DFT results

| Formula | Space group | Case | Theory | Remark | Result |
|---|---|---|---|---|---|
| reaction SiH3CH3* → CH3* + SiH3* on Si-terminated Mo3Si(110) precovered with 7.4 CH3 per nm² | - | lateral cell area: 1.35 nm² | rev-vdW-DF2 | not checked against measurements; the layer rearranges into a higher form than its reference, and a lower one may exist; the layer rearranges into a lower form than its reference; the layer has a lower arrangement that the search missed | Δ_rE for separately adsorbed species 0.57 eV |
| osmium | P63/mmc | freestanding 0.65-nm-thick (0001)-oriented thin film, 3-atomic-layer slab, ordered F adsorption on the top side at a coverage of 7.7 × 10¹⁴ atoms/cm², conduction along [11-20] at 300 K | RPBE on rescaled r2SCAN geometries | not checked against measurements | width-normalised Sharvin conductance G_Sh/W 8.58 G₀/nm; ballistic conductance per unit area 1.02 ×10¹⁵ S/m²; ballistic conductance per unit area relative to bulk 0.870; relative conductivity σ/σ_bulk (constant-τ approximation, same τ for both) 0.759; fraction of the adsorbate-free film's ballistic conductance along the same lattice direction 0.692 |
| gaseous Mo(vtms)(CO)4⁺ | - | doublet, cation of: tetracarbonyl(vinyltrimethylsilane)molybdenum | ωB97X-D3(BJ) | a structure keeps a stray imaginary mode | zero-point energy correction 5.268 eV |
| single Pt adatom on the Rh(111) surface | - | - | transition-state theory on RPBE with PBEsol's prefactor | the same calculation in r2SCAN+rVV10 missed its lab check on barriers | surface-diffusion hop rate per path, lowest-barrier direction, 25 °C 1.8e+09 s⁻¹; surface-diffusion hop rate per path, lowest-barrier direction, 100 °C 6.8e+09 s⁻¹; surface-diffusion hop rate per path, lowest-barrier direction, 250 °C 3.2e+10 s⁻¹ |
| a single Na adatom on Si(111), with one H on each top Si atom | - | - | transition-state theory on PBEsol with r2SCAN+rVV10's prefactor | the same calculation in r2SCAN+rVV10 missed its lab check on barriers | surface-diffusion hop rate per path, lowest-barrier direction, 25 °C 4e+09 s⁻¹; surface-diffusion hop rate per path, lowest-barrier direction, 100 °C 1.5e+10 s⁻¹; surface-diffusion hop rate per path, lowest-barrier direction, 250 °C 6.6e+10 s⁻¹ |
| titanium silicon carbide | P63/mmc | vacancy-mediated migration of Mo, occupying the Si lattice site, associated with a missing Si atom | optB86b-vdW on r2SCAN geometries | the same calculation in r2SCAN missed its lab check; diffusion in real samples may be far faster | activation energy of diffusion with equilibrium vacancies, referenced to bulk Si 3.18 eV |
| HfO2(-111) (monoclinic, hydroxylated, 2.3 terminal OH nm⁻² + 2.3 bridging OH nm⁻²) | - | Si atom (in SiH3; bonded to 3 H, and to 2 O of the surface) of the adsorbed product of the step O-H* + SiH3(NSi2H6) → O-SiH3* + disilazane, θ = 0.76 nm⁻² | HSE06 ΔSCF on r2SCAN+rVV10 geometries | not checked against measurements; the product may have lower forms | chemical shift of the silicon 2p3/2 binding energy relative to silicon bound to 3 H and N in SiH3(NSi2H6) vapour -0.84 eV |
| monoclinic zirconia | - | Os incorporated on the Zr sublattice, charge -3, spin 1/2, about C1 symmetry, nucleus: Zr with 7 O at 2.10 to 2.25 Å, 2.9 Å from the atom with the most spin | DD-PBE0 on HSE06 geometries | not checked against measurements; this charge is never the stable one | quadrupolar coupling constant of ⁹¹Zr -27.6 MHz |
| perovskite BaTiO3 with 1 substitutional Mg_Ti and 1 V_O in 8 formula units | - | space group Cm, lowest-energy configuration sampled, fully relaxed at zero pressure | HSE06 on r2SCAN+rVV10 geometries | not checked against measurements | calculated E_gap 3.42 eV |
| ZnInGaO4 | R3m | Co on Zn's site, ordered model, charge +1, 4 unpaired electrons, no free-carrier scattering, 1e20 defects/cm³ | HSE06 (partly with r2SCAN force constants) + T-matrix and Boltzmann transport | the same calculation in r2SCAN missed its lab check on dopants that give free carriers; the defect's scattering is probably a little low; leaves out scattering by the defect's spin or reorientation; the change in the bonds probably reaches beyond the atoms calculated; the real, disordered material conducts heat much less well | avg. phonon-defect relaxation rate 1/τ_def (f = 0.5 THz) 0.0046 ns⁻¹; avg. phonon-defect relaxation rate 1/τ_def (f = 1 THz) 0.093 ns⁻¹; avg. phonon-defect relaxation rate 1/τ_def (f = 1.5 THz) 0.77 ns⁻¹; avg. phonon-defect relaxation rate 1/τ_def (f = 2 THz) 4.8 ns⁻¹; avg. phonon-defect relaxation rate 1/τ_def (f = 3 THz) 31 ns⁻¹; avg. phonon-defect relaxation rate 1/τ_def (f = 4 THz) 26 ns⁻¹ |
| gallium nitride | - | Fe–Zn complex (Fe_Ga–Zn_Ga), charge -1, spin 5/2, about Cs symmetry, nucleus: Ga with 4 N at 1.94 to 1.95 Å, 3.19 Å from the atom with the most spin, mean of 2 alike, the higher in isotropic coupling's size of 2 such | PBEsol on HSE06 geometries | - | ⁶⁹Ga nuclear quadrupole coupling eQV_zz/h 1.92 MHz; spin-up minus spin-down electron count in the atom's Voronoi cell 0.013 electrons |
| a-InZnO (In:Zn = 1:2) | - | O atom (bonded to 1 In and 3 Zn at 1.91 to 2.38 Å), pristine structure from quench run 4 | LAK on r2SCAN geometries | such values missed their lab check; a learned potential made the glass; the sign means little, as η is near 1 | ¹⁷O QCC (C_Q) 2.38 MHz |
| the aqueous cleavage of the Si-N bond of Si(NH2)3-NH2 (a cluster model of silicon nitride) by HF2⁻ | - | 6 further explicit waters, etchant at 1 mol/L, associative path | ωB97M-V/SMD//B3LYP-D4 | this method missed its lab check; ωB97M-V's Si-N barriers are far below those from measured etch rates | activation free energy at 25 °C (largest rise from the reactants or any earlier minimum) 22.7 kJ/mol; log10 of the per-bond transition state theory rate in s⁻¹ at 25 °C in 1 M etchant 8.8 |
| aluminum nitride | - | Pt incorporated on the Al sublattice, charge state +1, S = 1, approximately C_3v symmetry | PBEsol on HSE06 geometries | - | sum of Al atomic spin populations 0.14 electrons; sum of N atomic spin populations 1.04 electrons; sum of Pt atomic spin populations 0.83 electrons |
| aqueous Si-N bond rupture in the Si(OSiH3)(NH2)2-NHSiH3 cluster model of Si oxynitride with H3PO4 and H3O⁺ as co-reactants | - | extra explicit H2O: 3, etchant: 1 mol/L, preassociated, mechanism: associative, path: alternative to lowest found | ωB97M-V/SMD//B3LYP-D4 | this method missed its lab check; ωB97M-V's Si-N barriers are far below those from measured etch rates | activation free energy at 25 °C (largest rise from the reactants or any earlier minimum) 37.4 kJ/mol |
| cristobalite-like germanium diselenide | I-42d | B incorporated on the Se sublattice, μ_i = μ_i(pure element) for every species | HSE | not checked against measurements | formation energy for E_F in the middle of the band gap 2.75 eV; defect charge state q (E_F at midgap) -1 e; defect formation energy at the valence band maximum (q = -1) 3.98 eV; defect formation energy at the valence band maximum (q = -2) 5.98 eV; defect formation energy at the valence band maximum (q = -3) 8.05 eV |
| the reaction TaCl* → Ta* + Cl* on Al-terminated Al3Ta(110) precovered with 8.6 C per nm² | - | 1.4 nm² cell | harmonic transition-state theory on RPBE//rev-vdW-DF2 | the surface itself rearranges; the layer has a lower arrangement that the search missed; the saddle has no imaginary mode on a rigid slab; may include a further rebuilding of the surface | decadic logarithm of the forward rate coefficient in s⁻¹ at 200 °C 1.8; decadic logarithm of the forward rate coefficient in s⁻¹ at 300 °C 3.6; decadic logarithm of the forward rate coefficient in s⁻¹ at 400 °C 4.9 |
| α-AlF3(01-12) with one extra AlF3 formula unit | - | reaction Al* + F* + Hdmae(g) → Al(dmae)* + HF(g) (dmae = 2-dimethylaminoethoxide) at the added Al atom (originally bonded to 5 F), A = 1.92 nm² per surface cell | ωB97M-V//r2SCAN+rVV10 | not checked against measurements | reaction energy of the ligand uptake step -1.18 eV |
| a-InZnO (In:Zn = 1:3) | - | Zn atom (neighbours O at 2.02, 2.04, 2.10, 2.11 and 2.13 Å; nearest metal Zn at 2.82 Å), pristine structure from quench run 5 | HSE06 ΔSCF on r2SCAN geometries | not checked against measurements; a learned potential made the glass | Zn 2p chemical shift in binding energy, referenced to the average of all Zn sites in the defect-free film 0.00 eV |
| gallium phosphide | - | Mg–Zn complex (Mg_Ga–Zn_Ga), charge -1, spin 1/2, about Cs symmetry, nucleus: Ga with 4 P at 2.32 to 2.37 Å, 2.32 Å from the atom with the most spin, mean of 2 alike | HSE | probably depends on the cell's size; the isotropic part lacks core polarization | isotropic hyperfine parameter a(⁶⁹Ga) -45.6 MHz; axial hyperfine coupling constant b of ⁶⁹Ga (with A∥ = a + 2b) -1.06 MHz |
| CH3OH* → CH2OH* + H* on Ru(0001) precovered with 2.0 CH2CHCHCH2/nm² | - | lateral cell area: 1.02 nm² | rev-vdW-DF2 | this method missed its lab check on clean surfaces' barriers; it binds differently on the clean surface | ΔΔE_TS (covered − clean, each vs. gas phase) 0.25 eV |
| clean GaSb(110) surface | - | reaction As4(g) → As4* (adsorption of a growth species), lateral cell area of 1.58 nm² | HSE06-D3(BJ)//r2SCAN+rVV10 | not checked against measurements | E_ads (negative for exothermic adsorption) -1.24 eV |
| unsupported ML h-BN | - | recoil ejection of N from the surface, single trajectory, topmost N bonded to 3 B atoms of the slab and given 20.66 eV of kinetic energy along the outward normal, 4.06 nm² supercell, T = 0 K | r2SCAN molecular dynamics | - | local magnetic moment in the atomic spheres of the N at 40.11 fs 1.72 Bohr magnetons; local magnetic moment in the atomic spheres of the N at 51.81 fs 1.86 Bohr magnetons |
| amorphous In-Ga-Zn-O (In:Ga:Zn = 2:3:1) | - | O atom (bonded to 3 Ga at 1.84 to 1.95 Å), pristine structure from quench run 5 | r2SCAN with semicore states | such values missed their lab check; a learned potential made the glass | ¹⁷O QCC (C_Q) 4.71 MHz |